First-principles data

According to r2SCAN+rVV10, FeTaTe2 (space group Cm) has a volume of 24.3 Å³ per atom.
At the r2SCAN meta-GGA level, La2MnAgAs2O2 (space group P-4m2) shows a quadrupole coupling size (Mn) of 7.08 MHz, a highest NQR line (Mn) of 2.12 MHz, a field gradient Vzz (Ag) of 1.80 ×10²¹ V/m², a field gradient's asymmetry (Ag) of 0.00, a field gradient Vzz (As) of 5.86 ×10²¹ V/m² and a field gradient's asymmetry (As) of 0.52.
At the r2SCAN meta-GGA level, Sc4IrZn3 (space group P4/mmm) shows an electrons per atom (filled shells, Sc 3d) of 2.1, a band centre from the Fermi level (filled shells, Sc 3d) of -1.90 eV, an electrons per atom (filled shells, Ir 5d) of 8.1, a band centre from the Fermi level (filled shells, Ir 5d) of -2.89 eV, an electrons per atom (filled shells, Zn 3d) of 9.9 and a band centre from the Fermi level (filled shells, Zn 3d) of -7.29 eV.
According to r2SCAN meta-GGA, Y2Ni5Ge3 (space group Cmc21) has a states at the Fermi level per eV per atom of its element (Y 4d) of 0.67, a states at the Fermi level per eV per atom of its element (Ni 3d) of 0.75, a states at the Fermi level per eV per atom of its element (Ge 4s) of 0.033 and a states at the Fermi level per eV per atom of its element (Ge 4p) of 0.44.